| compound | space group | system | method | remark | result |
|---|---|---|---|---|---|
| α-cristobalite SiO2(101) with 4.9 single silanols per nm² | - | reaction O-H* + Ge2H6 → O-GeH3* + GeH4 (first ligand exchange; GeH3 = germyl), 1.63 nm² cell | HSE06-D3(BJ)//r2SCAN+rVV10 with a ωB97M-V cluster correction | r2SCAN+rVV10 missed its lab check on barriers | intrinsic activation energy (adsorbed state to transition state) 2.03 eV; transition-state energy relative to the separated reactants 1.61 eV; backward activation energy from the adsorbed product complex 1.99 eV; overall barrier Eb (biggest climb from any state to a downstream state, up to and including desorption) 2.03 eV |
| the reaction N2H4* → NH2NH* + H* on Mo(321) precovered with 9.0 CO per nm² | - | 1.11 nm² cell | harmonic transition-state theory on r2SCAN+rVV10//rev-vdW-DF2 | the same calculation in rev-vdW-DF2 missed its lab check on clean surfaces' barriers; the layer rearranges into a lower form than its reference; the layer has a lower arrangement that the search missed; counts from the reactant's rearranged layer; the search may have missed a lower arrangement of the layer | log10 of the forward rate coefficient in s⁻¹ at 200 °C 1.0; log10 of the forward rate coefficient in s⁻¹ at 300 °C 3.1; log10 of the forward rate coefficient in s⁻¹ at 400 °C 4.6 |
| α-Al2O3 | R-3c | Co on Al's site, charge -2, spin 1, about C3 symmetry, nucleus: Al with 6 O at 1.90 to 1.93 Å, 2.6 Å from the atom with the most spin | PBEsol on HSE06 geometries | - | quadrupole coupling constant CQ(²⁷Al) 0.97 MHz; net unpaired spin inside the atomic Voronoi polyhedron -0.003 electrons |
| SnF4(001) | - | reaction Sn(SCH3)2* + 2 F* → Sn vacancy + SnF2(SCH3)2(g) at a top Sn atom (originally bonded to 6 F), 1.65 nm² cell | RPBE//r2SCAN+rVV10 | not checked against measurements; a state may be metastable | etch product desorption energy 0.55 eV |